DFT results

formula, space group, case, functional, volume [Å³/atom]
Mg2Pb2SnSe5, I4/mmm, at 8 GPa, PET-OMAD-S (machine-learned potential), 22.2
magnesium gallium fluoride (MgGaF5), "C2/c, #15", -2.4% biaxial strain in the (100) plane, DFT-PBEsol, 11.4